First-principles data

Crystal & Space group & Functional & Result \\
\hline
Mg3RhIr2Sn3 & P-62m & r²SCAN & bulk modulus K 118 GPa \\
trigonal Ge2 In1 Mg1 Y1 & P3m1 & r²SCAN & reflectance dip wavelength 530 nm; reflectance at the dip minimum 47 % \\
triclinic Fe2 Ni1 O24 P6 Ti3 & P1 & r²SCAN+U shifted to the HSE06 gap & calculated absorption onset energy minus bandgap 0.01 eV; E$_{onset}$ (direct absorption, α = 10/μm) 3.96 eV; α at 589 nm (direct transitions only) 0.00 per μm; limiting efficiency of a 0.5-micrometre-thick solar cell based on the direct absorption spectrum 7.1 % \\
orthorhombic Cu1 S1 Sb1 & Pmn2$_{1}$ & r²SCAN & mean imaginary dielectric constant ε₂ due to interband transitions at wavelengths of 800 to 2500 nm 25 \\